{"compound": "CrPS4", "system": "sheet", "method": "DFT-PBEsol", "lattice constant a [Å]": 7.168, "lattice constant b [Å]": 10.79, "mean distance to the nearest neighbour [Å]": 2.107, "height between the outermost atoms [Å]": 3.627}
{"compound": "CdSiAs2", "space_group": "R3m", "method": "PET-MAD-S 1.6 (machine-learned potential)", "bulk modulus [GPa]": 58}
{"compound": "MnSiO4", "space_group": "Cmmm", "system": "(001) biaxial strain, ε∥ = +1%, ε⊥ = 0", "method": "DFT-PBE", "magnetic moment [μB per atom]": 0.00}
{"compound": "NiPdGeSi", "space_group": "Pm", "system": "[100], [010] shear strain component = +3.6%", "method": "DFT (LDA)", "mean distance to the nearest neighbour [Å]": 2.333, "shortest distance from Ge to its first shell of neighbours [Å]": 2.344, "longest distance from Ge to its first shell of neighbours [Å]": 2.824}
{"compound": "AgSb3", "space_group": "Pm-3m", "method": "DFT-PBE", "remark": "doubtful", "density of states within about 0.2 eV of the Fermi level [states/eV per atom]": 0.601, "mean Fermi velocity [10⁵ m/s]": 6.459}
{"compound": "Mo3B", "space_group": "Cmcm", "method": "LDA (VWN)", "density of states within about 0.2 eV of the Fermi level [states/eV per atom]": 0.677}
{"compound": "SnCdCu2O4", "space_group": "P4mm", "method": "DFT-PBE", "remark": "doubtful: it includes the strain energy of another functional's geometry", "formation energy [eV per atom]": -0.63}
{"compound": "Mg4SeTe3", "space_group": "Cm", "system": "+3% biaxial strain in the (001) plane, other dimensions held", "method": "DFT-PBE", "energy relative to the unstrained cell [meV/atom]": 13.08, "mean in-plane stress, positive in tension [GPa]": 2.158}